Simulation summary

Task: estimate the HSE06 (partly with r2SCAN force constants) + T-matrix and Boltzmann transport result for an Ag atom occupying a Ga lattice site in ZnInGaO4 in R3m, #160 (direction-averaged, ordered cell, neutral charge state, n_def = 1×10^20 cm^-3) (remark: the same calculation in r2SCAN missed its lab check; the real, disordered material conducts heat much less well; probably a little high, from the phonon mesh).
Answer: lattice thermal conductivity suppression (1 − κL/κL,0) at 300 K 20 % and additional thermal resistivity at 300 K 10 m K/kW

Task: estimate the r2SCAN + T-matrix and Boltzmann transport result for interstitial P in β-Si3N4 in P63/m (charge +2, 1 unpaired electron, no free-carrier scattering, 1e20 defects/cm³, averaged over directions) (remark: this method missed its lab check on dopants that give free carriers; the defect's scattering is probably a little low; leaves out scattering by the defect's spin or reorientation; this method makes the pure crystal's conductivity far too high; a defect's relative effect may be much too large).
Answer: lattice thermal conductivity suppression (1 − κL/κL,0) at 300 K 50 %

Q: What does PBEsol (partly with r2SCAN force constants) + T-matrix and Boltzmann transport give for an As atom occupying a Hf lattice site in m-HfO2 (+1 charge state, 1 × 10²⁰ defects per cm³, excluding scattering by free carriers, isotropic average) (remark: the same calculation in r2SCAN missed its lab check on dopants that give free carriers; the defect's scattering is probably a little low; the host's anharmonic force constants fit less well than usual)?
A: The lattice thermal conductivity suppression (1 − κL/κL,0) at 300 K is 15 % and the additional thermal resistivity at 300 K is 13 m K/kW.

Q: What does r2SCAN + T-matrix and Boltzmann transport give for the Ti interstitial in cubic BAs in F-43m, #216 (q = +1, S = 3/2, without phonon–carrier scattering, n_def = 1×10²⁰ cm⁻³) (remark: this method missed its lab check on dopants that give free carriers; leaves out scattering by the defect's spin or reorientation)?
A: The lattice thermal conductivity suppression (1 − κL/κL,0) at 300 K is 91 % and the additional thermal resistivity at 300 K is 7.1 m K/kW.

Task: estimate the PBEsol (partly with r2SCAN force constants) + T-matrix and Boltzmann transport result for a substitutional I dopant in diamond cubic Si in Fd-3m, #227 (net charge +2, 1 unpaired e⁻, 1E20 defects/cc, free-carrier scattering omitted) (remark: the same calculation in r2SCAN missed its lab check on dopants that give free carriers; leaves out scattering by the defect's spin or reorientation; from a small supercell, whose images affect the defect strongly).
Answer: lattice thermal conductivity suppression (1 − κL/κL,0) at 300 K 64 % and additional thermal resistivity at 300 K 14 m K/kW

Task: estimate the HSE06 (partly with r2SCAN force constants) + T-matrix and Boltzmann transport result for a Cl atom occupying a P lattice site in cubic InP in F-43m, #216 (q = 0, Cl displaced into an interstitial–vacancy-like geometry, n_def = 1 × 10²⁰ cm⁻³) (remark: the same calculation in r2SCAN missed its lab check; rough, as an atom is too loosely held to be harmonic).
Answer: lattice thermal conductivity suppression (1 − κL/κL,0) at 300 K 80 % and additional thermal resistivity at 300 K 57 m K/kW

Task: estimate the r2SCAN + T-matrix and Boltzmann transport result for a Gd atom occupying an In lattice site in bixbyite In2O3 in Ia-3, #206 (In position of site symmetry C2, charge state 0, defect density 1E20/cm³) (remark: this method missed its lab check).
Answer: lattice thermal conductivity suppression (1 − κL/κL,0) at 300 K 5.6 % and additional thermal resistivity at 300 K 4.5 m K/kW

Q: What does r2SCAN + T-matrix and Boltzmann transport give for the Cr interstitial in 3C-SiC (q = +1, S = 5/2, without phonon–carrier scattering, n_def = 1×10²⁰ cm⁻³) (remark: this method missed its lab check on dopants that give free carriers; the defect's scattering is probably a little low; leaves out scattering by the defect's spin or reorientation; may not be converged in the phonon mesh)?
A: The lattice thermal conductivity suppression (1 − κL/κL,0) at 300 K is 56 % and the additional thermal resistivity at 300 K is 2.5 m K/kW.